{"compound": "solid CB4F6O (SMILES [O+]#C[B-](B(F)F)(B(F)F)B(F)F)", "system": "P21/c molecular crystal with 8 formula units in the primitive unit cell", "method": "rev-vdW-DF2", "remark": "this method missed its lab check on differences between like compounds", "change in zero-point energy on sublimation [kJ/mol]": -3.0}
{"compound": "sublimation Bi2(Et)4(s) → Bi2(Et)4(g)", "system": "P21/c molecular crystal with 2 formula units in the primitive unit cell", "method": "rev-vdW-DF2", "remark": "this method missed its lab check on differences between like compounds", "change in zero-point energy on sublimation [kJ/mol]": -2.9}